First-principles data

| formula | symmetry | theory | bulk modulus [GPa] |
|---|---|---|---|
| ZrTiB4 | P6/mmm | GGA-PBE | 244 |
| orthorhombic EuCN2 | Pnma | r²SCAN+rVV10 | 58 |
| tetragonal W3CrSi8 | P4/mmm | r²SCAN | 227 |
| orthorhombic Na2ZnSe2 | Ibam | r²SCAN+rVV10 | 32 |
| tetragonal MgZr3Nb6 | P4/mmm | r²SCAN | 108 |
| monoclinic CdGeO3 | C2/c | r²SCAN | 108 |
| hexagonal Sc3Be3Ge2Si | P-6m2 | r²SCAN | 102 |
| triclinic TlSnF3 | P1 | r²SCAN+rVV10 | 21 |
| hexagonal LaBr3 | P6_3/m | r²SCAN | 30 |
| tetragonal La2Au2In | P4/mbm | r²SCAN | 73 |
| trigonal AgBiTe2 | P3m1 | r²SCAN+rVV10 | 49 |
| Li2TiO3 | P3112 | r²SCAN | 145 |